orthorhombic Na2AuSb (space group No. 63) (temperature: 600, bands: hse06, doping: 19) was studied in Boltzmann transport in two models of scattering (r2SCAN's bands fitted to HSE06's, with spin-orbit coupling), where its two-signed Seebeck coefficient at 600 K equals 0.0 μV K⁻¹.

Within Boltzmann transport in two models of scattering (r2SCAN's bands fitted to HSE06's, with spin-orbit coupling), tetragonal thorium oxytelluride (space group No. 129) (temperature: 600, bands: hse06, doping: 20) is found to have a two-signed Seebeck coefficient at 600 K of -12 μV K⁻¹.